1. Tl primary knock-on atom in GaAs strained by −0.95%: PBEsol Born-Oppenheimer dynamics with relativistic knock-on kinematics least electron energy that displaces 527 keV